{"formula": "Zr3Hf3Ge2P", "sg": "P-62m", "xc": "PBEsol", "electronic DOS in a window of about ±0.4 eV centered on the Fermi energy [states/eV per atom]": 0.395}
{"formula": "ZrSnS4", "sg": "Pmc21", "case": "sheet, 1 layer", "xc": "GW (G0W0@r2SCAN)", "computed minimum direct band gap [eV]": 2.582}